Calculated properties

According to HSE06 on r2SCAN geometries, an O atom (bonded to 4 In and 1 Zn; 2.56 Å from the defect) at an O vacancy holding one H (charge +1; as H on metal; the missing O was bonded to 2 In and 1 Ga; nearest metals Ga at 1.8 Å, In at 2.0 Å, In at 2.4 Å, Zn at 3.2 Å and Zn at 3.3 Å) in a-InGaZnO4 (cooling rate 3 K/ps) (remark: such values missed their lab check; a learned potential made the glass) has a quadrupole coupling C_Q of ¹⁷O of -1.04 MHz.